Q: What does r²SCAN give for La3SnO6 (space group R-3)?
A: The net magnetization is 0.00 μ_B/atom.